1. hydroxylated monoclinic HfO₂ (1̄11) facet with 2.3 terminal OH and 2.3 μ-OH groups per nm², C atom (bonded to 3 H and C; one of 12 alike) of intact adsorbed Hf(OtBu)4, surface coverage 0.57 nm⁻²: r2SCAN ΔSCF on r2SCAN+rVV10 geometries (remark: its lab check passed, but had no case like this) C 1s core ionization energy (relative to the vacuum level of the surface with no adsorbate, calibrated using one experimental peak) 289.44 eV
2. adsorbate-free Cu(100), C atom (bonded to O and 2 C, and to Cu of the surface; C-O 1.32 Å, C-C 1.39 to 1.52 Å, C-surface Cu 2.28 Å) of intact adsorbed hexafluoroacetylacetone (enol), surface coverage 0.99 nm⁻²: r2SCAN ΔSCF on r2SCAN+rVV10 geometries (remark: its lab check passed, but had no case like this) C 1s core-level binding energy relative to EF (calibrated against one experimental peak) 285.73 eV
3. adsorbate-free Ru(0001), C atom (bonded to 3 H and Si) of intact adsorbed SiMeCl3, surface coverage 0.99 nm⁻²: r2SCAN ΔSCF on r2SCAN+rVV10 geometries (remark: its lab check passed, but had no case like this; at best metastable, as a reacted form is lower) C 1s core-level binding energy relative to EF (calibrated against one experimental peak) 284.77 eV
4. Si(100)-(2×1) with one OH and one H coadsorbed on each dimer in a non-alternating arrangement along the row, C atom (in a molecule with no bond to the surface; bonded to 3 F and C) of intact adsorbed CF3COOH, surface coverage 0.85 nm⁻²: r2SCAN ΔSCF on r2SCAN+rVV10 geometries (remark: the surface is metastable, as it has a lower form; at best metastable, as a reacted form is lower; less sure, as electrons probably drifted into a level that the hole pulls down) C 1s core ionization energy (relative to the vacuum level of the surface with no adsorbate, calibrated using one experimental peak) 297.50 eV
5. adsorbate-free Al(111), C atom (in CH3Al; bonded to 3 H and Al) of the adsorbed product of the step AlMe2* → AlMe* + Me* (earlier: AlMe3 monomer dissociates at its bond to Me), surface coverage 0.91 nm⁻²: RPBE ΔSCF on r2SCAN+rVV10 geometries (remark: its lab check passed, but had no case like this; the product may have lower forms) C 1s core-level binding energy relative to EF (calibrated against one experimental peak) 283.74 eV
6. (101) face of alpha-cristobalite SiO₂ carrying 4.9 hydroxyls per square nanometre as single silanols, C atom (bonded to 2 H, C and Al; C-C 1.54 Å, C-Al 1.97 Å) of intact adsorbed AlEt2Cl, surface coverage 0.61 nm⁻²: HSE06 ΔSCF on r2SCAN+rVV10 geometries (remark: its lab check passed, but had no case like this) C 1s core ionization energy (relative to the vacuum level of the surface with no adsorbate, calibrated using one experimental peak) 289.01 eV
7. hydroxyl-covered anatase TiO₂(001) with a terminal OH density of 4.7 × 10¹⁴ cm⁻², C atom (bonded to 3 H and N; one of 4 alike) of intact adsorbed SiMe2(NMe2)2, surface coverage 0.78 nm⁻²: HSE06 ΔSCF on r2SCAN+rVV10 geometries (remark: its lab check passed, but had no case like this; the real surface's full reconstruction is left out; at best metastable, as a reacted form is lower) C 1s core ionization energy (relative to the vacuum level of the surface with no adsorbate, calibrated using one experimental peak) 290.57 eV
8. β-Si₃N₄(0001) surface with 6.0 NH₂ and 6.0 NH groups per nm², C atom (in a molecule with no bond to the surface; bonded to 3 H and C) of intact adsorbed EtCOOH, surface coverage 0.67 nm⁻²: PBEsol ΔSCF on r2SCAN+rVV10 geometries (remark: its lab check passed, but had no case like this) C 1s core ionization energy (relative to the vacuum level of the surface with no adsorbate, calibrated using one experimental peak) 289.18 eV